Compound, Symmetry, Method, DOS within ~0.4 eV of EF [states/eV per atom]
yttrium zirconium bismuth antimonide Y2Zr2BiSb, Cmmm, optB88-vdW, 0.952